We ran PBEsol on a neutral O vacancy (next to 4 Zn) in MgZn2O3 (P21) (24-atom cell, from the pure elements) (remark: doubtful: it includes the strain energy of another functional's geometry) and found that its defect formation energy is 4.49 eV.
We ran PBEsol on the Ta_Li^0 defect in ferroelectric LiTaO3 (R3c) (40-atom cell, from the pure elements) and found that its defect formation energy is 3.76 eV.
We ran r2SCAN on the Hf_Ti^0 defect in Sr2HfTiO6 (I4/m) (40-atom cell, from the pure elements) and found that its defect formation energy is -0.75 eV.
When the V_Sb^0 defect in InSb-I (32-atom cell, Sb-rich) is calculated with SevenNet-0 (machine-learned potential), the defect formation energy is 1.43 eV.
When a neutral Al vacancy in β-LiAl (Fd-3m) (32-atom cell, Al-rich) is calculated with optB88-vdW (remark: doubtful: it includes the strain energy of another functional's geometry), the defect formation energy is 0.86 eV.
When the V_F^0 defect (site 1 of 2) in Li2TiF6 (P42/mnm) (36-atom cell, from the pure elements) is calculated with PBE, the defect formation energy is 4.80 eV.
We ran PBE on the Cu_i^0 defect in Sc2InGaO6 (P-3m1) (30-atom cell, from the pure elements) (remark: doubtful: it includes the strain energy of another functional's geometry) and found that its defect formation energy is 2.48 eV.
When the H_i^0 defect in Hg2Zn3S5 (P1) (30-atom cell, from the pure elements) is calculated with PBEsol (remark: doubtful), the defect formation energy is 1.79 eV.
We ran PBE on a neutral O interstitial in Al5P2As3 (R3m) (40-atom cell, from the pure elements) and found that its defect formation energy is -1.97 eV.
When the V_O^0 defect (site 1 of 8) in HfZrTi2O8 (Cm) (36-atom cell, from the pure elements) is calculated with SevenNet-l3i5+D3(BJ) (machine-learned potential), the defect formation energy is 4.88 eV.
We ran PBE on the V_Ge^0 defect (site 3 of 4) in SiGe (P1) (32-atom cell, Ge-rich) (remark: doubtful: it includes the strain energy of another functional's geometry) and found that its defect formation energy is 2.52 eV.
When the Mo_Se^0 defect (site 1 of 3) in Mo2Se3Te (P3m1) (24-atom cell, from the pure elements) is calculated with LDA (remark: doubtful: it includes the strain energy of another functional's geometry), the defect formation energy is 5.36 eV.
We ran PBEsol on the O_i^0 defect in FeB-type HfSi (32-atom cell, Si-rich) and found that its defect formation energy is -1.82 eV.
When a neutral Te-on-S antisite (site 3 of 3) in Bi2Sb2S3Te3 (Cm) (30-atom cell, from the pure elements) is calculated with rev-vdW-DF2, the defect formation energy is 0.45 eV.
When the V_Sr^0 defect (8-fold site) in Sr2SnS4 (Ama2) (28-atom cell, from the pure elements) is calculated with PBEsol, the defect formation energy is 7.27 eV.
We ran PET-OMat-S (machine-learned potential) on the La_i^0 defect in hexagonal La2O3 (30-atom cell, La-rich) and found that its defect formation energy is 5.26 eV.
When the V_Ti^0 defect (site 1 of 3) in HfTi2N3 (P2/m) (24-atom cell, from the pure elements) is calculated with r2SCAN+SOC (remark: doubtful: it includes the strain energy of another functional's geometry), the defect formation energy is 2.41 eV.
When a neutral Pd vacancy in PdCu3 (P4/mmm) (under -2% of biaxial strain in the (001) plane, 32-atom cell, Pd-rich) is calculated with PBEsol, the defect formation energy is 1.77 eV.
We ran SevenNet-l3i5 (machine-learned potential) on the V_Al^0 defect in W2AlN (P63/mmc) (32-atom cell, from the pure elements) and found that its defect formation energy is 2.49 eV.
When the Zn_Cd^0 defect (site 1 of 2) in MgCd2ZnO4 (Pm) (32-atom cell, from the pure elements) is calculated with PET-OMAD-S (machine-learned potential), the defect formation energy is -0.85 eV.
We ran SevenNet-0+D3(BJ) (machine-learned potential) on the V_Ag^0 defect in AgNO2 (Imm2) (32-atom cell, from the pure elements) and found that its defect formation energy is -0.13 eV.
We ran r2SCAN+D3(BJ) on the V_B^0 defect in wurtzite BAs (36-atom cell, B-rich) (remark: doubtful: it includes the strain energy of another functional's geometry) and found that its defect formation energy is 2.61 eV.
When the V_S^0 defect (4-fold site) in covellite CuS (36-atom cell, S-rich) is calculated with r2SCAN, the defect formation energy is 2.13 eV.
When the V_N^0 defect (site 2 of 2) in delta3-MoN (32-atom cell, N-rich) is calculated with LDA (remark: doubtful: it includes the strain energy of another functional's geometry), the defect formation energy is 2.75 eV.